First-principles data

## orthorhombic Zr3CN2 (Immm), (010)-oriented surface, film thickness 4.6 Å
optB88-vdW results
remark: doubtful: it includes the strain energy of another functional's geometry
surface energy per unit area: 1.9 J/m2

## hexagonal MnSe (P6_3/mmc), (10-10)-oriented surface, film thickness 13.1 Å
DFT (PBEsol) results
remark: not the ground state
surface energy per unit area: 0.6 J/m2